Computed values

compound & symmetry & case & theory & remark & largest long-lived d-shell local moment in the paramagnetic state [μB] & largest instantaneous d-shell magnetic moment [μB] \\
\hline
Ca2MnO4 & - & (010)-oriented film, about 14 Å thick, orientation given in the ordered crystal's axes, with magnesium in place of the outermost calcium & PBEsol+DMFT & - & 3.042 & 3.232 \\
AgCrP2S6 & P2/c & Cd substituting for Ag, 1/4 substitution & PBEsol+DMFT & not the ground state & 3.709 & 3.846 \\